Simulation summary

Co3NiSi8 (Pm-3m), aluminum dopant on a silicon site, sublattice concentration 1/16 / PBE / substitution energy: 0.04 eV
V2TaNbO8 (Imm2) / LAK (remark: doubtful: it includes the strain energy of another functional's geometry) / formation energy: -2.94 eV/atom
C11b Cr2Al / LDA / density of states within about 0.2 eV of the Fermi level: 0.896 states/eV per atom / mean Fermi velocity: 2.585 10⁵ m/s
TiIrSi2 (0 1 0) surface (Pmc2_1), 13.9 Å thick film / PBEsol / mean distance to the nearest neighbour: 2.396 Å / distance between the film's outermost nuclei: 13.44 Å / shortest distance between two atoms: 2.305 Å